Calculated properties

Compound & Case & Theory & Electron affinity [eV] \\
\hline
gray tin (Sn) & (110) surface, 4.7 Å slab, dangling bonds saturated with H & DFT-PBE & 3.75 \\